DFT results

[PBEsol] CuAl2 (space group I4/mcm), randomly placed Ti atoms on Al sites, 2.9 per 100 lattice sites, or 4% of the Al sites: typical d_NN(Ti–Ti) = 5.07 Å, typical shortest Ti–Cu distance for each Ti atom = 2.65 Å, typical shortest Ti–Al distance for each Ti atom = 2.70 Å, typical d_NN(Cu–Cu) = 2.40 Å, typical shortest Cu–Al distance for each Cu atom = 2.52 Å, typical d_NN(Al–Al) = 2.70 Å